DFT results

compound  symmetry  case  method  remark  result
Zr4CN3  Pm-3m  -  r2SCAN meta-GGA  doubtful  electronic DOS in a window of about ±0.4 eV centered on the Fermi energy 0.285 states/eV per atom
In$_{2}$GaSe$_{3}$  #1  isolated sheet, 1 layer thick  PBE+D3(BJ)  -  formation energy per atom -0.44 eV/atom